Compound & Space group & Theory & Remark & net magnetization [μB/atom] \\
\hline
CaLuAlO$_4$ & C2/m & r²SCAN & - & 0.00 \\
SrSO$_4$ & I4$_1$/a & HSE & - & 0.00 \\
MoO$_2$Cl$_2$ & Pnma & GGA-PBE & - & 0.00 \\
CuCrO$_4$ & Cmcm & r²SCAN & - & 0.00 \\
ordered Ba$_{0.5}$Sr$_{0.5}$At$_2$ & Pm & r²SCAN & - & 0.00 \\
TlCuHfSe$_3$ & Cmcm & HSE & - & 0.00 \\
NaWOF$_2$ & Pna2$_1$ & r2SCAN+rVV10 & - & 0.00 \\
Ra$_4$Cu$_3$TeO$_{12}$ & R$\bar{3}$m & r²SCAN & the magnetic order is undecided & 0.14 \\
ThUBiN & P4/nmm & r²SCAN & - & 0.00 \\
Be$_4$SiN$_4$ & P$\bar{4}$m2 & r²SCAN & - & 0.00 \\
AgNi(SO$_4$)$_2$ & P$\bar{1}$ & r2SCAN+U & - & 0.08 \\
CsK$_2$Ag$_3$Sb$_2$ & R$\bar{3}$m & r2SCAN+rVV10 & - & 0.00 \\
ordered PdI2.5Br0.5 & Cc & r2SCAN+rVV10 & - & 0.00 \\
C4S6 & P21/c & r2SCAN+D4 & - & 0.00 \\
Gd6AlSb2 & P-62m & GGA-PBE & - & 5.32 \\
Pb2MgF6 & P21 & r2SCAN+rVV10 & - & 0.00 \\
Li$_6$CoAl$_3$ & P4mm & GGA-PBE & - & 0.05 \\
Ti2VFeAs2 & Immm & r²SCAN & - & 0.00 \\
Ca$_2$Au$_2$Ge & C2/c & r²SCAN & - & 0.00 \\
Ca$_3$Cr$_2$O$_5$ & Immm & r²SCAN & - & 0.00 \\
Th3Pd2Ga9 & Immm & r²SCAN & - & 0.00 \\
FeScO3 & Pm-3m & r2SCAN+U & - & 0.00 \\
Pt3Br2Cl4 & Immm & rev-vdW-DF2 & - & 0.00 \\
Ni3RhGa4 & R3 & r²SCAN & - & 0.00 \\